crystal  space group  functional  result
thallium cadmium chloride (TlCdCl3)  Imma  TM  theoretical widest gap near the Fermi level 2.556 eV; theoretical gap between filled and empty levels 2.556 eV
Cs2CuAgO2  Fmmm  r2SCAN  formation energy -0.98 eV/atom